Formula & Symmetry & Method & Average Bader volume of Ti [Å³] & Average Bader volume of V [Å³] \\
\hline
Ti$_2$V$_{11}$ & R$\bar{3}$m, no. 166 & r²SCAN & 12.8 & 14.5 \\